First-principles data

ZnInPS (No. 160), (11-20) surface, 12.0 Å film
functional: GGA-PBEsol
calculated minimum direct band gap: 1.478 eV

Y₄Hf₂As₃P₃ (No. 8)
functional: r²SCAN
density of states within about 0.4 eV of the Fermi energy: 0.254 states/eV per atom
energy relative to the composition-weighted average of Y₂HfP₃ and Y₂HfAs₃ in their P-3m1 forms: 7.847 meV per atom

TiAu₂Ga (No. 123)
functional: HSE06
calculated energy band gap: 0.00 eV

ScZr₂Co (No. 62), (110) surface, 7.6 Å film
functional: HSE06
calculated energy band gap: 0.00 eV

Sc₂MoGa₅ (No. 107), neutral vacant Mo site, 32-atom cell, from the pure elements
functional: r²SCAN
E_form: 0.90 eV

Ta₄NbPt (No. 38)
functional: MACE-MPA-0 (machine-learned potential)
volume per atom: 17.8 Å³/atom

copper(I) tetracyanoborate (CuBC₄N₄) (No. 215), Ti-on-Cu substitution, 1 in 4
functional: GGA-PBEsol
net μ_spin per cell: 1 μ_B
maximum spin magnetic moment on a single atom: 0.477 μ_B

TaNb₄ (No. 87), Mo-on-Ta substitution, 1 in 5
functional: r²SCAN
density of states within about 0.4 eV of the Fermi energy: 1.315 states/eV per atom